DFT results

Q: What does r²SCAN+rVV10 give for IrAsS3 (No. 186)?
A: The formation energy from the elements is -0.22 eV/atom.

Q: What does r²SCAN give for VCrB2 (vanadium chromium boride) (No. 11)?
A: The formation energy from the elements is -0.67 eV/atom.

Task: estimate the r²SCAN+rVV10 result for BaCaSi (barium calcium silicide) (No. 129).
Answer: formation energy from the elements -0.55 eV/atom

Q: What does r²SCAN give for HoAgO2 (holmium silver oxide) (No. 166)?
A: The formation energy from the elements is -2.52 eV/atom.

Q: What does r²SCAN+rVV10 give for In2GeSe5 (No. 20)?
A: The formation energy from the elements is -0.51 eV/atom.

Task: estimate the r²SCAN result for Li4InO2 (P-3m1).
Answer: formation energy from the elements -1.69 eV/atom

Q: What does r²SCAN+rVV10 give for CaV2O6 (calcium vanadium oxide) (No. 60)?
A: The formation energy from the elements is -2.87 eV/atom.
Experimentally, CaV2O6 (C2/m) has a formation enthalpy of -2329.3 kJ/mol (single crystal, 298 K).

Q: What does r²SCAN+rVV10 give for VSbF8 (No. 14)?
A: The formation energy from the elements is -2.77 eV/atom.

Q: What does r²SCAN give for TlRhO3 (thallium rhodium oxide) (No. 63)?
A: The formation energy from the elements is -0.84 eV/atom.

Q: What does r²SCAN give for HfK5O3N (No. 2)?
A: The formation energy from the elements is -1.64 eV/atom.

Q: What does r²SCAN give for Zr2Mn5Sn3 intermetallic (No. 8)?
A: The formation energy from the elements is -0.12 eV/atom.

Task: estimate the r²SCAN result for HfSi3 (hafnium silicide) (No. 63).
Answer: formation energy from the elements -0.23 eV/atom

Task: estimate the r²SCAN+U result for NiFeHfO5 (nickel iron hafnium oxide) (No. 59).
Answer: formation energy from the elements -2.12 eV/atom

Q: What does r²SCAN give for Cu3MoO3 (copper molybdenum oxide) (No. 65)?
A: The formation energy from the elements is -1.15 eV/atom.

Q: What does r²SCAN give for Cu3InO6 (P21/c)?
A: The formation energy from the elements is -0.80 eV/atom.

Q: What does r²SCAN give for Ho8Os6Ir18B5 (holmium osmium iridium boride) (No. 221)?
A: The formation energy from the elements is -0.59 eV/atom.

Q: What does r²SCAN give for BaY2SnSe6 (barium yttrium tin selenide) (No. 12)?
A: The formation energy from the elements is -1.71 eV/atom.

Q: What does r²SCAN+rVV10 give for VSCl (No. 11)?
A: The formation energy from the elements is -1.42 eV/atom.

Q: What does r²SCAN give for Sr2LaTaO6 (strontium lanthanum tantalum oxide) (No. 2)?
A: The formation energy from the elements is -3.37 eV/atom.

Task: estimate the r²SCAN result for LaYSc2O6 (lanthanum yttrium scandium oxide) (No. 26).
Answer: formation energy from the elements -3.84 eV/atom

Task: estimate the r²SCAN result for Ca2PdSi (Pmc21) (no spin).
Answer: formation energy from the elements -0.67 eV/atom

Q: What does HSE06+D3 give for SnNbF6 (tin niobium fluoride) (No. 2)?
A: The formation energy from the elements is -2.74 eV/atom.

Task: estimate the r²SCAN result for α-Sn2Co3.
Answer: formation energy from the elements 0.10 eV/atom
In the lab, Sn2Co3 (NiAs type, P63/mmc) shows a formation enthalpy of -56.4 kJ/mol (298 K).

Q: What does r²SCAN give for Cu5MoO4 (P21/c)?
A: The formation energy from the elements is -0.95 eV/atom.